| crystal | system | theory | remark | increase in infrared intensity per cell (equivalent single line of the same height) [km/mol] |
|---|---|---|---|---|
| hydroxylated α-cristobalite SiO2(101) (single silanols, 4.9 OH/nm²) | gain peak (mostly the symmetric C-H stretch of CH2 bonded to C and Zn) in the infrared difference spectrum (after less before, reacting groups only, field normal to the surface, 20 cm-1 line width) of the step Hf-O-H* + ZnEt2 → Hf-O-ZnEt* + C2H6 (earlier: HfCl4 binds at O-H and loses Cl as HCl, then H2O replaces the grafted group's Cl with OH, releasing HCl (three times)), 1.6 nm² cell | r²SCAN+rVV10 | not checked against measurements; the product may have lower forms | 8.4 |